Simulation summary

compound & space group & theory & calculated energy band gap [eV] \\
\hline
monoclinic TlCuAlF6 & C2, no. 5 & DFT-HSE06 & 4.00 \\
monoclinic CaTaBO5 & C2/c, no. 15 & DFT-r2SCAN & 3.82 \\
tetragonal Ca5Ag2Al & I4/mcm, no. 140 & DFT-r2SCAN & 0.00 \\
tetragonal Y2CrZnAs2O2 & P-4m2, no. 115 & DFT-HSE06 & 0.00 \\
orthorhombic Sr2MnInSe5 & Cmc2_1, no. 36 & DFT-HSE06 & 0.00 \\
orthorhombic Sc2HfP & Cmcm, no. 63 & DFT-r2SCAN & 0.00 \\
cubic ordered Sr0.25Ca0.75O & Pm-3m, no. 221 & GW (G0W0@r²SCAN) & 6.09 \\
trigonal LiTlSrF6 & P312, no. 149 & DFT-r2SCAN & 4.36 \\